First-principles data

- parallel bilayer of InSe in AbbA AbbA stacking, -4% equibiaxial strain, bottom-up stacking notation, uppercase anions: optB86b-vdW (remark: not checked against measurements; sensitive to the choice of valence shells) relative stacking energy (AbbA BccB set to zero) 75.25 meV per unit cell, interlayer distance between facing atomic planes 3.739 Å